{"compound": "LaFeGa₅", "space_group": "P4/mmm", "system": "on the lattice of UFeGa5", "method": "PBEsol", "density of states within about 0.2 eV of the Fermi level [states/eV per atom]": 0.468}
{"compound": "ScIr₂Al", "space_group": "Fm3̄m", "method": "r2SCAN", "density of states within about 0.2 eV of the Fermi level [states/eV per atom]": 0.063, "shear modulus (Hill average) [GPa]": 119.8, "Young's modulus (Hill average) [GPa]": 302.8, "elastic constant C11 [GPa]": 369.1, "elastic constant C12 [GPa]": 135.5, "elastic constant C44 [GPa]": 121.9}